Computed values

Σ25 (534)[11-2] symmetric tilt grain boundary in CsCl-type RhAl by DFT (r2SCAN) => radius of the largest empty sphere, measured to the nearest atom center 2.09 Å
clean NiSi(010) surface (indexed in Pnma with b as the shortest axis), N atom (in C6H18N3Si; bonded to 2 C and Si, and to Si of the surface) of reacted SiH(NMe2)3 (split into C6H18N3Si (on Si) and H (on Ni)), coverage 0.89 per nm² by RPBE ΔSCF on r2SCAN+rVV10 geometries (remark: its lab check passed, but had no case like this; the thin slab distorts; the surface is metastable, as it has a lower form; other products may be lower) => N 1s core-level binding energy relative to E_F (calibrated against one experimental peak) 400.14 eV
dissociation of adsorbed cyclo[CH(SiI3)CHCHCHCH] into adsorbed Cp and SiI3 on the Ni-terminated (100) surface of δ-Ni2Si (lattice parameters b < a < c) by rev-vdW-DF2 (remark: not checked against measurements) => Δ_rE for separately adsorbed species -1.42 eV
reaction Ni(CO)4* → Ni(CO)3* + CO* on Al/Ni-terminated NiAl(110) precovered with 2.1 C2H5 per nm², 0.94 nm² cell by rev-vdW-DF2 (remark: this method missed its lab check on clean surfaces' barriers; no saddle was found on the path; it binds differently on the clean surface) => highest energy along the proposed pathway minus the clean-surface value, both relative to the gas phase -1.28 eV
4H-SiC, carbon–silicon divacancy (Va_C–Va_Si), 4H polytype, charge -1, spin 1/2, on the quasi-cubic site of C and the quasi-cubic site of Si, about Cs symmetry, nucleus: C with 4 Si at 1.88 to 1.90 Å, 2.93 Å from the atom with the most spin, mean of 2 alike by DD-PBE0 on HSE06 geometries => A_iso(¹³C) 12.9 MHz, anisotropic ¹³C HFC A_aniso (A∥ = A_iso + 2A_aniso) 4.33 MHz, Voronoi spin population of the atom 0.038 electrons
the gas-phase reaction RuCl3 + H2 → RuHCl2 + HCl by transition-state theory on r2SCAN-D4//PBE0-D3(BJ) (remark: not checked against measurements; the saddle lies below the separated products; oxidative addition wasn't searched) => log10 of the pseudo-first-order rate coefficient (s⁻¹) at 200 °C under 100 Pa of the co-reactant 0.6, log10 of the pseudo-first-order rate coefficient (s⁻¹) at 300 °C under 100 Pa of the co-reactant 1.2, log10 of the pseudo-first-order rate coefficient (s⁻¹) at 400 °C under 100 Pa of the co-reactant 1.7
pristine α-Al2O3(0001), surface Al atom (bonded to 3 O, and to O of the adsorbate; 0.5 Å above the adsorbate-free surface's top heavy atom) beside intact adsorbed CO2, coverage 0.73 per nm² by r2SCAN on r2SCAN+rVV10 geometries => Bader atomic charge q(Al) in the electronic ground state 2.48 e, final-state Bader charge of Al, including the core-hole charge 2.93 e
gaseous Nb(SH)5, name: pentakis(sulfanyl)niobium by binary-encounter-Bethe (BEB) theory on Hartree-Fock orbitals with an ωB97M-V threshold (remark: not checked against measurements; Hartree-Fock's electronic state may differ from DFT's) => maximum total electron-impact ionization cross section 23.4 Å², electron energy E_max at peak ionization cross section 64 eV
a-InGaZnO (In:Ga:Zn = 3:1:2), O atom (of a hydroxyl; neighbours In at 2.32 Å (which has 6 O), In at 2.34 Å (6 O), In at 2.36 Å (6 O); H at 0.972 Å; 0.97 Å from the defect) at interstitial H (charge +1; as a hydroxyl; nearest metals In at 2.6 Å, In at 2.6 Å, In at 2.7 Å, In at 3.1 Å and In at 3.3 Å), 1 eV broadening, energy scale calibrated to ZnO's measured peak by r2SCAN with half a core hole (remark: not checked against measurements; a learned potential made the glass) => O K-edge absorption cross section at the 1st of 3 peaks 1.12 Mb, cross section at the 2nd of 3 maxima in the O K-edge NEXAFS 0.96 Mb, O K-edge XANES peak cross-section (peak 3 of 3) 1.05 Mb
single V adatom on a MoS2 monolayer by transition-state theory on PBEsol with r2SCAN+rVV10's prefactor (remark: the same calculation in r2SCAN+rVV10 missed its lab check on barriers) => per-path rate constant for hopping in the lowest-barrier direction at 25 °C 0.42 s⁻¹, per-path rate constant for hopping in the lowest-barrier direction at 100 °C 200 s⁻¹, per-path rate constant for hopping in the lowest-barrier direction at 250 °C 220000 s⁻¹, per-path rate constant for hopping in the lowest-barrier direction at 400 °C 1.1e+07 s⁻¹
short-circuited TaN(111)/ZnO(0001)/TaN(111) capacitor with a wurtzite film and N-terminated electrodes, 8 cation planes thick, rock-salt TaN strained to fit the film, abrupt single-domain model by PBEsol with a finer k-mesh on r2SCAN+rVV10 geometries (remark: the same calculation in r2SCAN+rVV10 missed its lab check; an electrode reconstructed; sensitive to the k-mesh; carriers spilled into the film in r2SCAN+rVV10, so barriers and fields reflect a pinned band edge, not the interface; includes any change in the interface's bonding) => ferroelectric modulation of the electron barrier height (polarisation away from minus towards the electrode) -0.59 eV
otherwise H-capped GaN(0001) (in-plane strain ε = −1.5%), reaction CH3* + H* → CH4(g) (recombinative desorption) at two neighbouring top atoms (Ga-CH3 and Ga-H), H on three top atoms in four, 1.02 nm² cell by r2SCAN+rVV10 (remark: this method missed its lab check on barriers) => activation energy E_a 2.54 eV, reverse barrier height with respect to the products in their adsorbed state 0.44 eV
single K atom on free-standing monolayer 1H-WSe2 with a V_WSe6 vacancy complex (one W and its six Se neighbours missing) by r2SCAN+rVV10 (remark: this method missed its lab check; the empty opening is metastable) => E_b at the lowest-energy site, relative to the free atom (positive = bound) 3.52 eV, saddle-point energy for passing through, measured from the free-atom limit -2.66 eV, energy of the K atom at its global minimum site, bulk K as reference -2.60 eV, saddle-point energy for K permeation through the sheet, relative to bulk K -1.74 eV, energy of the lowest-energy site referenced to the adatom on the pristine sheet -2.30 eV, energy change from an adatom on the pristine sheet to the transition state for crossing the sheet -1.44 eV
bond-switching model of amorphous SiO2 at normal density, one triplet O2 molecule by r2SCAN on r2SCAN+rVV10 geometries (remark: the same calculation in r2SCAN+rVV10 missed its lab check on average over such films; the glass is a bond-switching model; the search can miss sites where the gas takes an electron or reacts; in some cells a structure isn't fully relaxed) => overall diffusion barrier along the optimal minimum-energy path (MEP) through the glass, referenced to the lowest-energy site (5-cell median) 0.75 eV
clean Ru(0001), ordered monolayer of the thiol C7H8S (R-SH → RS* + ½ H2, R = benzyl), 3.17 molecules per nm², 1 per cell by optB88-vdW on rev-vdW-DF2 geometries (remark: not checked against measurements; noisy by about 0.05 eV) => work function of the bare surface 5.32 eV
aqueous cleavage of the Si-Si bond of SiH-Si at a corner of a ten-atom cage cut from silicon and capped with H, as on a (111) face (a cluster model of silicon) by HF, 3 further explicit waters, etchant at 1 mol/L, associative path by r2SCAN-D4/SMD//B3LYP-D4 (remark: this method missed its lab check; the change with temperature is unreliable) => log10 of the Eyring rate constant per bond (s⁻¹) at 80 °C and 1 M etchant -7.6
2H-MoSe2 (P63/mmc), interstitial Ta by r2SCAN+rVV10 with HSE06 band edges (remark: a lower state may be missing) => lower limit of the stable charge states -1 e
monoclinic HfO2(-111) hydroxylated to 2.3 OH/nm² at terminal sites and 2.3 OH/nm² at bridging sites, reaction MoO2Cl2 → MoO2Cl* + Cl*, 1.31 nm² cell, gas at 10 Pa by transition-state theory on r2SCAN+rVV10 (remark: this method missed its lab check on sticking probabilities; no saddle was found; other bonds change too; the product can fall back, so it assumes a further step that takes 1 s) => log10 of the net turnover frequency in s⁻¹ at 150 °C, neglecting competing reactions 0.0, log10 of the net turnover frequency in s⁻¹ at 250 °C, neglecting competing reactions 0.2, log10 of the net turnover frequency in s⁻¹ at 350 °C, neglecting competing reactions 0.4, log10 of the net turnover frequency in s⁻¹ at 450 °C, neglecting competing reactions 0.5
InGaZnO4 (P2/m), lithium atom occupying a zinc lattice site adjacent to a vacant indium site (Li_Zn–Va_In), with its cations ordered, on the In site with 6 O neighbours at a mean 2.19 Å, net spin 1 μB at charge -1 and 2 μB at charge -2, in a metastable form at charge -1 by HISS (remark: may be a broken-symmetry spin state; one charge is never the lowest (negative U); such values missed their lab check) => 0 K emission peak width (FWHM) for capture of a CBM electron by the -1 charge state 0.55 eV
wurtzite AlN, aluminum–nitrogen divacancy (Va_Al–Va_N), in its lowest form at each charge by DFT (r2SCAN) (remark: not checked against measurements) => trace of the relaxation volume tensor for q = -1, E_F at the VBM 4.1 Å³, charge-state -1 relaxation volume, Fermi level pinned to the conduction band edge -2.6 Å³, strain derivative of the defect formation energy, dE_f/dε, for biaxial tension in the (001) plane, q = -1, E_F at the VBM -219 meV/%, minimum ∂E_form/∂ε over orientations, uniaxial tension along [100] with lateral relaxation, charge state -1, Fermi level at E_v -79 meV/%, maximum strain derivative of the defect formation energy over orientations, uniaxial tension along [100], charge state -1, Fermi level at the VBM -77 meV/%
gas-phase dissociative electron attachment e⁻ + AsH2(NHMe) → AsH2⁻ + NHMe by CCSD(T)//ωB97X-D3(BJ) (remark: not checked against measurements) => thermochemical threshold E_th(0 K) 1.29 eV
Sb in place of one Nb atom 1.2 Å below the Si-terminated NbSi2(10-12) surface, Sb relaxes off the site by rev-vdW-DF2 => height of the antimony atom over the uppermost atoms of the pristine surface 0.15 Å, Sb displacement from the ideal lattice site 1.47 Å, minimum Sb–Si interatomic distance 2.76 Å, minimum Sb–Nb interatomic distance 3.13 Å, net Bader charge of Sb 0.01 e, max. host atom displacement 1.04 Å
RuAl (Pm-3m), C atoms dispersed at random in the lattice interstices, 6.1 per 100 lattice sites by DFT-PBEsol => Fermi-level DOS per atom 0.56 states/(eV atom)
isolated neutral Cr–Ru atom pair, lowest electronic state found, classical scattering by the repulsive part of the potential, by centre-of-mass energy by scalar-relativistic r2SCAN (remark: not checked against measurements) => σ_MT(E = 100 eV) 3.58 Å², σ_MT(E = 300 eV) 2.34 Å², σ_MT(E = 1000 eV) 1.35 Å², σ_MT(E = 3000 eV) 0.708 Å²
SiH3⁻ formation from gaseous Y(SiH3)3 by electron-induced ion-pair dissociation, leaving Y(SiH3)2⁺ by CCSD(T)//ωB97X-D3(BJ) (remark: not checked against measurements; a ground state's spin is unsure) => thermochemical threshold E_th(0 K) 7.39 eV
5-layer stack of BN in Ab Ca Ab Ca Ab stacking, sites lettered from the bottom, anions in capitals by HSE06 on r2SCAN+rVV10 geometries (remark: not checked against measurements) => calculated band gap 5.70 eV
rutile-structured TiO2 with 2 aluminum substituted for titanium and 1 missing oxygen atom per 16 formula units, lowest arrangement found, (100) film at -2% biaxial strain, space group Cm by r2SCAN+rVV10 (remark: not checked against measurements; the rutile cell can't hold a distortion that may lower it) => normalised weight w_O at the valence band edge 0.96, relative contribution of Ti orbitals to the CB edge 0.94, relative contribution of O orbitals to the CB edge 0.06
SiH2I2(a) → SiH2I(a) + I(a) on the Si-terminated (111) face of CoSi2 by harmonic transition-state theory on rev-vdW-DF2 (remark: this method missed its lab check on barriers) => log10 k_fwd (s⁻¹) at 200 °C 9.0, log10 k_fwd (s⁻¹) at 300 °C 9.6, log10 k_fwd (s⁻¹) at 400 °C 10.1, log10(k_rev/s⁻¹) at 300 °C, per site at unit coverages -1.9, common logarithm of the reaction probability per molecule striking the surface from the gas at 300 °C -2.9
monoclinic ZrO2(-111) hydroxylated to 4.5 bridged OH groups/nm², Zr atom (in C6H18N3O3Zr; bonded to 3 N, and to 2 O of the surface) of the adsorbed product of the step O-Zr(NMe2)3* + O3 → O-Zr(NMe2)2(NMeCH2-OOOH)* (earlier: Zr(NMe2)4 binds at O-H and loses NMe2 as HNMe2), coverage 0.75 per nm² by HSE06 ΔSCF on r2SCAN+rVV10 geometries (remark: its lab check passed, but had no case like this; its calibration, in a metal, may not carry over; the product may have lower forms; less sure for a transition metal in a compound) => Zr 3d5/2 core-electron binding energy (CEBE) from the adsorbate-free substrate's vacuum level on a scale anchored to one measured line 185.41 eV
InEt3 adsorbed on bare Cu(111), coverage 0.67 per nm², intact by rev-vdW-DF2 (remark: the same calculation in r2SCAN+rVV10 missed its lab check; at best metastable, as a reacted form is lower in r2SCAN+rVV10) => adsorption energy (negative if bound) -1.17 eV
anatase cell of 8 TiO2 units in which zinc replaces 1 of the titanium atoms and 1 oxygen atom is missing, lowest arrangement found, stress-free, space group Cm, the ideal anatase cell's axes a ≤ b by DFT-PBEsol (remark: not checked against measurements; an anion lies between two sites, so this means little; the cell is polar, so this may be a frozen ferroelectric's response; includes local shifts around the defects) => P_ion (formal charges) 8.7 μC cm⁻²
formation of CH3COOH and SiH2(OH)(OGeH3) from CH3C(O)OOH and SiH2(OH)(GeH3) in aqueous solution, undissociated molecules at 1 mol/L in pure water, no explicit solvent by LC-ωPBE-D3(BJ)/SMD//B3LYP-D4 (remark: checked against only a few measurements) => ΔG of reaction (25 °C) -458.6 kJ mol⁻¹